DFT results

When MoCl5 adsorbed on a full inhibitor layer of aniline (bound by aniline → aniline*; 1.3 per nm²), less one molecule per cell, on bare (111) face of iridium (in-plane cell area 1.59 nm²) is calculated with r2SCAN+rVV10, the minimum Cl(molecule)–Ir(surface) distance is 2.41 angstrom, the minimum Mo(molecule)–Ir(surface) distance is 2.51 angstrom, the Δz of the precursor's Mo from the undisturbed layer's top heavy atom, positive above it is 0.0 angstrom and the net Bader charge on the adsorbed molecule is -0.78 e.